{"formula": "CoRh2In", "sg": "Fm-3m, #225", "xc": "r2SCAN", "density [g/cm³]": 10.74, "mean distance to the nearest neighbour [Å]": 2.671, "lattice constant a [Å]": 6.168, "mean distance from the Co site to its 8 nearest neighbours [Å]": 2.671}
{"formula": "Pb2Hg2STe3", "sg": "R3m", "xc": "PBEsol", "density [g/cm³]": 6.992, "mean distance to the nearest neighbour [Å]": 2.828, "lattice constant a [Å]": 4.422, "lattice constant c [Å]": 51.77, "mean distance from the Pb site to its 4 nearest neighbours [Å]": 3.097}